DFT results

The (110) surface of β-SrSi2 (I41/amd) (4.7 Å film) was studied in GGA-PBEsol, where its work function equals 2.98 eV.